DFT results

an O vacancy near the interface of Al2O3 on Al0.25Ga0.75N(0001), 1.7 Å into the amorphous Al2O3 from interface 2, the N face, (000-1), of Al0.25Ga0.75N against Al2O3, at a site bonded to 3 Al / HSE (remark: one site in one model; a metastable level; the defect moves or rebonds away from this site; this method missed its lab check) / transition level above valence band of Al0.25Ga0.75N (+1/0) 2.18 eV / transition level below conduction band of Al0.25Ga0.75N (+1/0) 1.54 eV / transition level above valence band of amorphous Al2O3 (+1/0) 3.07 eV / transition level below conduction band of amorphous Al2O3 (+1/0) 2.37 eV
N vacancy close to the Si$_{3}$N$_{4}$/Al$_{0.25}$Ga$_{0.75}$N interface for the two polar orientations of Al$_{0.25}$Ga$_{0.75}$N, 3.3 Å into the Al0.25Ga0.75N from interface 2, the N face, (000-1), of Al0.25Ga0.75N against Si3N4, at a site bonded to 1 Al + 3 Ga / r²SCAN (remark: one site in one model; a metastable level in HSE06; not converged with the cell's size; the same calculation in HSE06 missed its lab check) / transition level above valence band of Al0.25Ga0.75N (+3/+2) 0.43 eV